Simulation summary

We ran DFT-PBEsol on the (110) surface of CrMnCoSi [F-43m] (4.0 Å film) (remark: doubtful) and found that its surface formation energy is 2.59 J/m^2.

We ran OFR2 on PbTaNbV2O11 [R3m] and found that its median optical transition energy is 5.744 eV.